DFT results

- electron-impact fragmentation of InCl₃(OH₂) gas into the cation InCl₂(OH₂)⁺ and the atomic anion Cl⁻: PBE0-D3(BJ)//ωB97X-D3(BJ) (remark: not checked against measurements) 0 K thermochemical limit for the reaction 7.53 eV
- gas-phase dissociative ionization e⁻ + InH(OMe)2 → InH(OMe) + OCH3⁺ (rearranged) + 2 e⁻: B2GP-PLYP-D3(BJ)//ωB97X-D3(BJ) (remark: not checked against measurements) 0 K thermochemical limit for the reaction 10.31 eV
- F⁻ production by DEA to gas-phase SiF₄ with SiF₃ as the neutral fragment: ωB97M-V//ωB97X-D3(BJ) (remark: not checked against measurements) 0 K thermochemical limit for the reaction 3.68 eV
- gas-phase electron-impact dissociative ionization e + ZrF(OH)₃ → ZrF(OH)₂⁺ + OH + 2e: CCSD(T)//ωB97X-D3(BJ) (remark: not checked against measurements) 0 K thermochemical limit for the reaction 12.34 eV
- gas-phase dissociative electron attachment e⁻ + SiMe3(NC4H8) → SiMe2(NC4H8)⁻ + CH3, ligand: pyrrolidino: PBE0-D3(BJ)//ωB97X-D3(BJ) (remark: not checked against measurements) 0 K thermochemical limit for the reaction 3.00 eV
- gas-phase dissociative ionization e⁻ + ZnEt2(thf) → ZnEt2⁺ + THF + 2 e⁻, thf: tetrahydrofuran: r2SCAN-D4//ωB97X-D3(BJ) (remark: not checked against measurements) 0 K thermochemical limit for the reaction 8.14 eV
- gas-phase dissociative electron attachment e⁻ + C4F10 → n-C3F7 + CF3⁻, parent molecule: decafluorobutane: ωB97M-V//ωB97X-D3(BJ) (remark: not checked against measurements) 0 K thermochemical limit for the reaction 2.10 eV
- gas-phase dissociative ionization e⁻ + BCl2(NMe2) → BCl(NMe2)⁺ + Cl + 2 e⁻: PBE0-D3(BJ)//ωB97X-D3(BJ) (remark: not checked against measurements) 0 K thermochemical limit for the reaction 11.57 eV